{"formula": "(001)-oriented orthorhombic Ta₂VC₃ surface", "sg": "No. 71", "case": "9.3 Å thick film", "xc": "GGA-PBE", "density of states within about 0.2 eV of the Fermi level [states/eV per atom]": 0.543}
{"formula": "(100)-oriented orthorhombic TiPd₂Ag surface", "sg": "No. 59", "case": "6.9 Å thick film", "xc": "GGA-PBE", "density of states within about 0.2 eV of the Fermi level [states/eV per atom]": 0.608}
{"formula": "(100)-oriented tetragonal HfCoNiSi₂ surface", "sg": "No. 119", "case": "3.7 Å thick film", "xc": "GGA-PBE", "density of states within about 0.2 eV of the Fermi level [states/eV per atom]": 0.624}
{"formula": "RuNi", "sg": "R-3m", "case": "(10-10) surface, 6.0 Å film", "xc": "LDA", "density of states within about 0.2 eV of the Fermi level [states/eV per atom]": 1.837}
{"formula": "(112̄0)-oriented trigonal FeMo₂ surface", "sg": "No. 164", "case": "6.5 Å thick film", "xc": "PW91", "density of states within about 0.2 eV of the Fermi level [states/eV per atom]": 0.968, "spin polarisation near the Fermi level [%]": -16.52, "largest spin moment on one atom [μB]": 2.646}
{"formula": "(112̄0)-oriented hexagonal ZrTaN₂ surface", "sg": "No. 187", "case": "7.7 Å thick film", "xc": "GGA-PBE", "density of states within about 0.2 eV of the Fermi level [states/eV per atom]": 0.596}
{"formula": "B2 CoFe", "sg": "Pm-3m", "case": "(110) surface, 5.9 Å film", "xc": "LDA", "density of states within about 0.2 eV of the Fermi level [states/eV per atom]": 0.767, "largest spin moment on one atom [μB]": 2.865}
{"formula": "(101̄0)-oriented trigonal HfWN₂ surface", "sg": "No. 164", "case": "5.0 Å thick film", "xc": "GGA-PBEsol", "density of states within about 0.2 eV of the Fermi level [states/eV per atom]": 0.484}
{"formula": "(001)-oriented monoclinic Pt₂Al₉ surface", "sg": "No. 14", "case": "4.4 Å thick film", "xc": "WC", "density of states within about 0.2 eV of the Fermi level [states/eV per atom]": 0.472}
{"formula": "(100)-oriented tetragonal BaIn₄ surface", "sg": "No. 139", "case": "4.9 Å thick film", "xc": "GGA-PBEsol", "density of states within about 0.2 eV of the Fermi level [states/eV per atom]": 0.786}
{"formula": "(001)-oriented orthorhombic Ti₃CN₂ surface", "sg": "No. 71", "case": "18.0 Å thick film", "xc": "WC", "density of states within about 0.2 eV of the Fermi level [states/eV per atom]": 0.368}
{"formula": "(001)-oriented cubic cadmium surface", "sg": "No. 225", "case": "13.5 Å thick film", "xc": "PBE+D3(BJ)+SOC", "remark": "doubtful", "density of states within about 0.2 eV of the Fermi level [states/eV per atom]": 0.392}
{"formula": "(112̄0)-oriented rhombohedral copper chromium diselenide surface", "sg": "No. 160", "case": "5.5 Å thick film", "xc": "vdW-DF2", "density of states within about 0.2 eV of the Fermi level [states/eV per atom]": 0.413, "spin polarisation near the Fermi level [%]": 99.99, "largest spin moment on one atom [μB]": 3.234}
{"formula": "nickel germanide", "case": "(010) slab, ≈10 Å thick, Ni → Co substitution at the outermost Ni sites", "xc": "LDA", "density of states within about 0.2 eV of the Fermi level [states/eV per atom]": 0.585, "spin polarisation near the Fermi level [%]": -11.56, "largest spin moment on one atom [μB]": 0.163}
{"formula": "cobalt", "case": "(001) slab, thickness: approx. 12 Å", "xc": "RPBE", "density of states within about 0.2 eV of the Fermi level [states/eV per atom]": 1.196, "spin polarisation near the Fermi level [%]": -77.26, "largest spin moment on one atom [μB]": 1.832}
{"formula": "(010)-oriented monoclinic iridium ditelluride surface", "sg": "No. 12", "case": "8.0 Å thick film", "xc": "GGA-PBE", "density of states within about 0.2 eV of the Fermi level [states/eV per atom]": 0.461}